Relaxed structures from a DFT study of these cases:
- cleavage on the (111) plane of TiC (Fm-3m)
- the (111) surface of TiC (Fm-3m)

They can include metastable forms, forms that only their symmetry keeps from distorting, and reference structures, such as a clean host or a free molecule. Many lattices were held, and may come from another functional. Learned potentials proposed many of the starting structures, and made any amorphous part.

A slab (28 C and 28 Ti atoms, net moment 1.4 μB), relaxed in r2SCAN with the first 12 atoms held:
56
Lattice="6.1198 0 0 3.0599 5.2999 0 0 0 30" pbc="T T F"
C 3.059 0.001 13.744
C 6.119 0.001 13.744
C 4.589 2.651 13.744
C 7.649 2.651 13.744
Ti 3.059 1.768 14.994
Ti 6.119 1.768 14.994
Ti 4.589 4.418 14.994
Ti 7.649 4.418 14.994
C 1.529 0.884 16.243
C 4.589 0.884 16.243
C 3.059 3.534 16.243
C 6.119 3.534 16.243
C 4.589 1.008 6.284
C 4.589 2.355 6.309
Ti 4.589 4.227 7.563
Ti 7.649 4.587 7.616
Ti 3.095 1.772 7.682
Ti 6.083 1.772 7.682
C 1.529 0.831 8.606
C 3.043 3.558 8.67
C 6.135 3.558 8.67
C 4.589 0.885 8.857
Ti 4.589 2.635 10.101
Ti 7.649 2.665 10.06
Ti 3.07 5.291 10.065
Ti 6.109 5.291 10.065
C 3.051 1.77 11.243
C 6.127 1.77 11.243
C 7.649 4.406 11.241
C 4.589 4.419 11.253
Ti 1.529 0.884 12.521
Ti 4.589 0.878 12.536
Ti 3.059 3.533 12.527
Ti 6.12 3.533 12.527
Ti 3.059 0.003 17.46
Ti 6.12 0.003 17.46
Ti 4.589 2.658 17.451
Ti 7.649 2.651 17.466
C 3.051 1.765 18.745
C 6.127 1.765 18.745
C 4.589 4.429 18.746
C 7.649 4.416 18.734
Ti 1.529 0.87 19.927
Ti 4.589 0.9 19.886
Ti 3.049 3.545 19.922
Ti 6.13 3.545 19.922
C 4.589 2.65 21.13
C 3.075 5.277 21.317
C 6.103 5.277 21.317
C 7.649 2.704 21.381
Ti 3.095 1.763 22.305
Ti 6.083 1.763 22.305
Ti 4.589 4.248 22.371
Ti 7.649 4.608 22.424
C 4.589 1.181 23.679
C 4.589 2.527 23.704
